Simulation summary

r2SCAN+rVV10 run on adsorbate-free W(110), B atom (bonded to 3 F, and to 3 W of the surface) of intact adsorbed BF3, surface coverage 0.88 nm⁻² finished: d_min(B–F) = 1.39 angstrom, maximum B–F bond length = 1.41 angstrom, closest B–W contact distance to the surface = 2.45 angstrom, d_max(B–W_surf) = 2.57 angstrom, height above the topmost non-hydrogen atom of the adsorbate-free surface = 1.9 angstrom